First-principles data

V2BeB6 [P6/mmm] by DFT-PBE => magnetic moment per atom 0.00 Bohr magnetons per atom
NbMn6Ir6 [Cmmm] by DFT-r2SCAN => magnetic moment per atom 0.02 Bohr magnetons per atom